LC-ωPBE-D3(BJ)/SMD//B3LYP-D4 gives HF₂⁻-mediated Si–Ge bond scission in the SiGe model cluster SiH(SiH₃)₂-GeH₃ in water (3 extra explicit H2O, [etchant] = 1 M, associative pathway) (remark: this method missed its lab check; a lower path may exist; ωB97M-V's barriers for Ge and SiGe are far above those from measured etch rates) a Gibbs energy barrier at 25 °C (largest rise from the reactants or any minimum reached first) of 128.2 kJ/mol and a log10 of the Eyring rate per bond in s⁻¹ (25 °C, 1 mol/L of etchant) of -9.7.
LAK on r2SCAN geometries predicts that an In atom (neighbours O at 2.08, 2.11, 2.14, 2.29 and 2.31 Å; nearest metal In at 3.06 Å; 2.13 Å from the defect) at an O vacancy (charge +1; the missing O was bonded to 4 In; nearest metals In at 1.9 Å, In at 2.1 Å, In at 2.3 Å, In at 2.5 Å and Ga at 3.4 Å) in amorphous In-Ga-O with In:Ga = 2:1 (remark: a learned potential made the glass; it may ionize in a larger cell; this form is never the stable one in HSE06) has a net s spin on the atom (in its PAW sphere) of 0.032 electrons, a net p spin on the atom (in its PAW sphere) of 0.029 electrons and a net d spin on the atom (in its PAW sphere) of 0.009 electrons.
PBEsol predicts that (Ca, F) co-doped rutile TiO₂ with 1 Ca replacing Ti and 2 F replacing O in 8 formula units (energetically most favorable arrangement found, stress-free (P1), referred to the ideal rutile cell with a ≤ b) (remark: not checked against measurements) has a lattice constant a of 4.659 Å, a lattice constant b of 4.674 Å, a lattice constant c of 3.018 Å, a volume per formula unit of 32.85 Å³ and a largest deviation of a cell angle from 90° of 1.0 degrees.
r2SCAN+rVV10 gives a short-circuited SrNbO₃(001)/wurtzite AlN(0001)/SrNbO₃(001) capacitor with NbO₂-terminated electrodes (8 cation planes thick, cubic perovskite SrNbO3 strained to fit the film, abrupt single-domain model, planes counted from the interface that the polarization points away from) (remark: not checked against measurements; the electrode is strained by up to 5.7%; an electrode reconstructed) an out-of-plane polar cation-anion offset in cation plane 7 of 0.58 Å and an out-of-plane polar cation-anion offset in cation plane 8 of 0.58 Å.
r²SCAN gives an O atom (bonded to 4 In at 2.09 to 2.28 Å) in amorphous mixed oxide of indium, gallium and zinc in the atomic proportions 4:2:3 (quenched, defect-free, sample ID 5) (remark: such values missed their lab check; a learned potential made the glass) a quadrupole coupling C_Q of ¹⁷O of -2.54 MHz and a field-gradient asymmetry η of 0.64.
a collision-limit estimate on r2SCAN-D4//PBE0-D3(BJ) gives the gas-phase reaction GaMe2(NMe2) → GaMe2 + NMe2 (remark: not checked against measurements) a log10 of an upper bound on the high-pressure rate constant in s⁻¹ (200 °C) of -14.5, a log10 of an upper bound on the high-pressure rate constant in s⁻¹ (300 °C) of -8.6 and a log10 of an upper bound on the high-pressure rate constant in s⁻¹ (400 °C) of -4.4.
HISS gives the point defect P_Al in corundum (Al₂O₃) (net spin moment: 0 μB for charge +2, 1 μB for charge +1) (remark: one charge is never the lowest (negative U); this method missed its lab check) a transition level above valence band (+2/+1) of 5.82 eV and a transition level below conduction band (+2/+1) of 3.62 eV.
CCSD(T)//ωB97X-D3(BJ) predicts that gaseous IrF(CO)2 (name: dicarbonylfluoroiridium) (remark: not checked against measurements) has a vertical ionization energy of 9.92 eV, an adiabatic ionization energy of 9.73 eV, a vertical electron affinity of 1.29 eV, an adiabatic electron affinity of 1.85 eV and an anion vertical detachment energy of 2.39 eV.